r2SCAN+rVV10 gives LiRbSe (P4/nmm) a rms displacement along one axis at 298 K (Rb) of 0.138 Å, a rms displacement along one axis at 298 K (Li) of 0.142 Å and a rms displacement along one axis at 298 K (Se) of 0.115 Å. DFT-r2SCAN predicts that Sm2Tc2O7 (Fd-3m) has a rms displacement along one axis at 298 K (Sm) of 0.077 Å, a rms displacement along one axis at 298 K (Tc) of 0.053 Å and a rms displacement along one axis at 298 K (O) of 0.075 Å. DFT-r2SCAN predicts that Ag2GeO3 (P212121) has a rms displacement along one axis at 298 K (Ag) of 0.125 Å, a rms displacement along one axis at 298 K (Ge) of 0.096 Å and a rms displacement along one axis at 298 K (O) of 0.119 Å. r2SCAN+rVV10 gives MgHgTe2 (R3m) a rms displacement along one axis at 298 K (Mg) of 0.154 Å, a rms displacement along one axis at 298 K (Hg) of 0.199 Å and a rms displacement along one axis at 298 K (Te) of 0.148 Å. r2SCAN+rVV10 gives Bi2O10Te2W (C2/c) a rms displacement along one axis at 298 K (Bi) of 0.088 Å, a rms displacement along one axis at 298 K (W) of 0.076 Å, a rms displacement along one axis at 298 K (Te) of 0.079 Å and a rms displacement along one axis at 298 K (O) of 0.105 Å. DFT-r2SCAN gives marcasite NaO2 a rms displacement along one axis at 298 K (Na) of 0.147 Å and a rms displacement along one axis at 298 K (O) of 0.154 Å. DFT-r2SCAN predicts that Al2NiSc (Cmcm) has a rms displacement along one axis at 298 K (Sc) of 0.078 Å, a rms displacement along one axis at 298 K (Ni) of 0.072 Å and a rms displacement along one axis at 298 K (Al) of 0.076 Å. r2SCAN+U gives CoAlO3 (R-3) a rms displacement along one axis at 298 K (Co) of 0.044 Å, a rms displacement along one axis at 298 K (Al) of 0.053 Å and a rms displacement along one axis at 298 K (O) of 0.057 Å. r2SCAN+rVV10 gives AlPTe4 (P-42c) a rms displacement along one axis at 298 K (Al) of 0.141 Å, a rms displacement along one axis at 298 K (P) of 0.139 Å and a rms displacement along one axis at 298 K (Te) of 0.150 Å. r2SCAN+rVV10 gives CmHBr2 (P63/mmc) a rms displacement along one axis at 298 K (Cm) of 0.089 Å, a rms displacement along one axis at 298 K (H) of 0.149 Å and a rms displacement along one axis at 298 K (Br) of 0.106 Å. DFT-r2SCAN gives AuCr4GaS8 (F-43m) a rms displacement along one axis at 298 K (Au) of 0.115 Å, a rms displacement along one axis at 298 K (Ga) of 0.081 Å, a rms displacement along one axis at 298 K (Cr) of 0.077 Å and a rms displacement along one axis at 298 K (S) of 0.080 Å. r2SCAN+rVV10 gives Sb8Se9S3 (P-1) a rms displacement along one axis at 298 K (Sb) of 0.134 Å, a rms displacement along one axis at 298 K (Se) of 0.120 Å and a rms displacement along one axis at 298 K (S) of 0.127 Å. DFT-r2SCAN predicts that O6SnSrTe (P312) has a rms displacement along one axis at 298 K (Sr) of 0.087 Å, a rms displacement along one axis at 298 K (Sn) of 0.071 Å, a rms displacement along one axis at 298 K (Te) of 0.067 Å and a rms displacement along one axis at 298 K (O) of 0.090 Å. DFT-r2SCAN gives CdN3O6Rb (R3) a rms displacement along one axis at 298 K (Rb) of 0.157 Å, a rms displacement along one axis at 298 K (Cd) of 0.113 Å, a rms displacement along one axis at 298 K (N) of 0.132 Å and a rms displacement along one axis at 298 K (O) of 0.160 Å. DFT-r2SCAN gives Bi2ClO4Sm (P4/mmm) a rms displacement along one axis at 298 K (Sm) of 0.076 Å, a rms displacement along one axis at 298 K (Bi) of 0.077 Å, a rms displacement along one axis at 298 K (O) of 0.085 Å and a rms displacement along one axis at 298 K (Cl) of 0.137 Å. r2SCAN+U predicts that Ge2KO9V3 (P63/mmc) has a rms displacement along one axis at 298 K (K) of 0.163 Å, a rms displacement along one axis at 298 K (Ge) of 0.065 Å, a rms displacement along one axis at 298 K (V) of 0.072 Å and a rms displacement along one axis at 298 K (O) of 0.104 Å. DFT-r2SCAN predicts that CaAl12Si4O27 (P-3) has a rms displacement along one axis at 298 K (Ca) of 0.103 Å, a rms displacement along one axis at 298 K (Al) of 0.055 Å, a rms displacement along one axis at 298 K (Si) of 0.050 Å and a rms displacement along one axis at 298 K (O) of 0.060 Å. DFT-r2SCAN gives HO6SrTeV (P21/c) a rms displacement along one axis at 298 K (Sr) of 0.102 Å, a rms displacement along one axis at 298 K (V) of 0.092 Å, a rms displacement along one axis at 298 K (H) of 0.165 Å, a rms displacement along one axis at 298 K (Te) of 0.098 Å and a rms displacement along one axis at 298 K (O) of 0.123 Å. DFT-r2SCAN predicts that HfMg2O4 (C2/m) has a rms displacement along one axis at 298 K (Mg) of 0.073 Å, a rms displacement along one axis at 298 K (Hf) of 0.063 Å and a rms displacement along one axis at 298 K (O) of 0.077 Å. DFT-r2SCAN predicts that Bi2MgO4 (C2/m) has a rms displacement along one axis at 298 K (Bi) of 0.089 Å, a rms displacement along one axis at 298 K (Mg) of 0.094 Å and a rms displacement along one axis at 298 K (O) of 0.094 Å. DFT-r2SCAN predicts that InLa3NiS7 (P63) has a rms displacement along one axis at 298 K (La) of 0.098 Å, a rms displacement along one axis at 298 K (Ni) of 0.101 Å, a rms displacement along one axis at 298 K (In) of 0.104 Å and a rms displacement along one axis at 298 K (S) of 0.101 Å. r2SCAN+U gives NiO10Ta2Te2 (P-1) a rms displacement along one axis at 298 K (Ni) of 0.076 Å, a rms displacement along one axis at 298 K (Ta) of 0.064 Å, a rms displacement along one axis at 298 K (Te) of 0.072 Å and a rms displacement along one axis at 298 K (O) of 0.085 Å. DFT-r2SCAN gives monoclinic FeGe a rms displacement along one axis at 298 K (Fe) of 0.075 Å and a rms displacement along one axis at 298 K (Ge) of 0.084 Å. r2SCAN+rVV10 predicts that K3Pb2PaS6 (C2/m) has a rms displacement along one axis at 298 K (K) of 0.136 Å, a rms displacement along one axis at 298 K (Pb) of 0.119 Å, a rms displacement along one axis at 298 K (Pa) of 0.086 Å and a rms displacement along one axis at 298 K (S) of 0.110 Å.